- Na2LiRhH6 [P-3m1], -1.6% biaxial strain in the (0001) plane: PBEsol atomic volume 11.1 A^3/atom
- CdHgC4N4Se2S2 [C2]: r2SCAN max. Γ phonon freq. (computed cell) 2200 cm-1, mixing enthalpy with respect to I-4 CdHgC4N4Se4 and I-4 CdHgC4N4S4 0.178 meV per atom